With DFT (PBEsol), we obtain for Ga3AsPN (space group P2_1, #4) a calculated band gap of 1.21 eV. Calculations on Na8HfO6 (space group R-3, #148) with r2SCAN meta-GGA yield a calculated band gap of 3.23 eV. As measured, bulk CuBr (zincblende, F-43m) has a band gap of 3.0 eV (direct, approximate). Calculations on gamma-copper monobromide (110) (film 4.0 angstroms in thickness) with RPBE yield a calculated band gap of 2.10 eV. Experiment gives Al0.25Ga0.75As (alloy, F-43m) a band gap of 1.81 eV (film, 300 K, direct, reflectivity). Calculations on luzonite-type Al0.25Ga0.75As with GW (G0W0@PBEsol) yield a calculated band gap of 1.24 eV.